r2SCAN+U predicts that CrEuGeO5 [No. 55] has a magnetic moment of 0.0 μ_B/atom.

r2SCAN predicts that Mn2Pd4AlSn [R-3m] has a manganese electric field gradient (Vzz) of 0.66 ×10²¹ V/m², a Mn quadrupolar asymmetry parameter ηQ of 0.00, a Mn NQCC (absolute value) of 5.28 MHz, a highest NQR transition frequency for Mn of 1.58 MHz, an aluminum electric field gradient (Vzz) of -0.33 ×10²¹ V/m² and an Al quadrupolar asymmetry parameter ηQ of 0.00.

r2SCAN+rVV10 gives WNbTe4 [No. 8] a ħω_p (intraband, unscreened) of 2.46 eV, a lowest of the three principal unscreened plasma energies of 1.42 eV, an energy of the lowest-lying plasmon of 19.04 eV, a solar-weighted absorptance of an optically thick sample of 59 %, a T_lum (film thickness 10 nm) of 39 % and a width of the hyperbolic frequency range of 0.00 eV.

r2SCAN predicts that NbZr2B6 [No. 191] has a mean Bader atomic volume of zirconium of 11.5 Å^3, a mean Bader atomic volume of niobium of 12.3 Å^3 and a mean Bader atomic volume of boron of 9.0 Å^3.

r2SCAN+rVV10 predicts that C11H9ClN2O4 [P-1] has a first-neighbor distance r(C–H) of 1.08 Å, a first-neighbor distance r(O–N) of 1.22 Å, a first-neighbor distance r(C–N) of 1.32 Å, a dNN(C–C) of 1.36 Å and a first-neighbor distance r(C–Cl) of 1.73 Å.

r2SCAN gives SrC6 [P63/mmc] a reflectivity for light of wavelength 450 nm of 52 %, a reflectivity for light of wavelength 550 nm of 62 %, a reflectivity for light of wavelength 633 nm of 73 % and a reflectivity for light of wavelength 650 nm of 75 %.

r2SCAN gives alpha-AgF2 a formation energy of -1.3 eV per atom. As measured, it has a formation enthalpy of -354 kJ/mol, or -1.22 eV/atom (298.15 K).

r2SCAN predicts that Sn2In2Ba3 [No. 12] has a cell volume per atom of 38 Å3/atom.

r2SCAN gives AlGaCu4La2 [No. 164] a Drude plasma frequency of 4.22 eV, an rms electron group velocity at EF of 4.38 ×10⁵ m/s, a ρλ of 14.5 ×10⁻¹⁶ Ω m², a minimum plasma frequency of 3.15 eV, a maximum plasma energy ħω_p of 4.66 eV and a product of resistivity and electron mean free path along the most favourable axis of 13.6 ×10⁻¹⁶ Ω m².

r2SCAN+rVV10 shifted to the HSE06 gap gives C18H8F6N2 [No. 14] a long-wavelength refractive index of 1.81, an electronic dielectric constant of 3.29, a RI at 589 nm of 1.92, a zero-frequency electronic birefringence Δn(0) of 0.219, a birefringence at 589 nm of 0.345 and a Vd of 7.8.

r2SCAN predicts that SnP4O11 [No. 2] has a number of electrons in occupied 2p states per O atom of 4.8 and a barycentre of the filled part of the O 2p band referenced to the valence band edge Ev of -4.23 eV.

r2SCAN predicts that Sn3Ru4Hf [No. 139] has a volume-specific absorption cross-section σ_abs/V of a small sphere in H₂O (400–700 nm) of 9.6 μm²/μm³ and a volume-specific absorption cross-section σ_abs/V of a small sphere in H₂O (700–1350 nm) of 4.3 μm²/μm³.